Calculations on LuLa$_{4}$Sc$_{3}$Si$_{4}$ [C2/m] (+1% uniaxial strain along [001], other dimensions held) with DFT-PBE yield a density of states within about 0.4 eV of the Fermi level of 1.064 states/eV per atom. With SevenNet-l3i5 (machine-learned potential), we obtain for ZnSnO$_{3}$ [Pnma] an energy of formation of -1.5 eV per atom.